PtSnY<sub>2</sub> [No. 31] by r2SCAN -> magnetization M 0.00 Bohr magnetons per atom
Co<sub>3</sub>Mn<sub>2</sub>Y [No. 191] by r2SCAN -> magnetization M 1.84 Bohr magnetons per atom
Na<sub>2</sub>O<sub>8</sub>S<sub>2</sub>Sr [No. 166] by r2SCAN -> magnetization M 0.00 Bohr magnetons per atom
Cl<sub>11</sub>Cs<sub>7</sub>Cu<sub>2</sub> [No. 25] by r2SCAN+rVV10 -> magnetization M 0.00 Bohr magnetons per atom